DFT results

MoOBr$_{4}$ (I4) | B3PW91 | calculated band gap 1.6 eV
CuZnF$_{5}$ (C2/m) | DFT-PBEsol | calculated band gap 0.0 eV
Pt$_{4}$PdNi$_{5}$ (P4/mmm) | DFT-HSE06 | calculated band gap 0.0 eV
WAlO$_{4}$ (Immm), at 15 GPa | MS-B86bl | calculated band gap 0.0 eV
In$_{3}$GaAs$_{3}$P (Cm) | M06-2X | calculated band gap 3.3 eV
ZnPbO$_{3}$ (R$\bar{3}$) | DFT-r2SCAN | calculated band gap 0.4 eV
Mg$_{5}$PdIn (P4/mmm) | DFT-PBEsol | calculated band gap 0.0 eV
β-Mg$_{2}$V$_{2}$O$_{7}$, -1.5% biaxial strain in the (001) plane | DFT-HSE06 | calculated band gap 4.7 eV
TaMoRh$_{8}$ (Cmmm), +2% biaxial strain in the (001) plane, other dimensions held | DFT-HSE06 | calculated band gap 0.0 eV
C$_{6}$H$_{12}$N$_{2}$O$_{8}$ (P$\bar{1}$), at 2 GPa | HISS | calculated band gap 6.5 eV
BeCd$_{5}$Te$_{6}$ (P3m1) | DFT-HSE06 | calculated band gap 1.7 eV
AsNO (Cc), on the lattice of PNO | DFT-HSE06 | calculated band gap 4.4 eV
CsAgCdSe$_{2}$ (I$\bar{4}$m2), on the lattice of CsAgCdTe2 | RS-DDH | calculated band gap 1.6 eV
ScInPbCl6 (P312), +1.5% uniaxial strain along [0001], other dimensions held | DFT-HSE06 | calculated band gap 4.4 eV
C20H8N2S4 (P21) | DFT (LDA) | calculated band gap 1.5 eV
ZrPd$_{5}$Ga (P4/mmm), -1% uniaxial strain along [001] | HISS | calculated band gap 0.0 eV
TlGaSSe (P3m1) | B1WC | calculated band gap 0.9 eV
rock-salt KBr (Fm-3m), -3% uniaxial strain along [111] | DFT-r2SCAN | calculated band gap 5.1 eV; vs measured: unstrained KBr (rock salt, Fm-3m): band gap 7.4 eV (mostly low-temperature values)
YSb2O4Cl (P4/mmm) | DFT-r2SCAN | calculated band gap 1.2 eV
BaMgSeSO$_{8}$ (R3) | MS0 | calculated band gap 5.2 eV
Ge$_{4}$Si$_{3}$C (R3m), +1.5% biaxial strain in the (11-20) plane | DFT-r2SCAN | calculated band gap 0.0 eV
Mg$_{4}$La$_{4}$BiAs$_{3}$O$_{2}$ (Amm2), on the lattice of Mg4La4BiSb3O2 | DFT-PBEsol | calculated band gap 0.0 eV
ZrTiPd2 (P4/mmm) | HSE03 | calculated band gap 0.0 eV
C$_{2}$H$_{6}$Cl$_{5}$SeTa (Cmc2$_{1}$) | r2SCAN+D3(BJ) | calculated band gap 2.5 eV